{"compound": "amorphous InGaZnO4 of low density (5.24 g/cm³)", "system": "O atom (neighbours Zn at 1.97 Å (which has 4 O), In at 2.07 Å (5 O), In at 2.21 Å (6 O); 2.57 Å from the defect) at interstitial H (charge 0; as H on metal; nearest metals Zn at 1.7 Å, Zn at 1.8 Å, In at 3.0 Å, Zn at 3.1 Å and Ga at 3.5 Å)", "method": "LAK on r²SCAN geometries", "remark": "a learned potential made the glass; the structure isn't a minimum in HSE06; this form is never the stable one in HSE06", "integrated s spin density within the atom's PAW sphere [electrons]": 0.003, "p spin population ρp inside the atom's PAW sphere [electrons]": 0.063}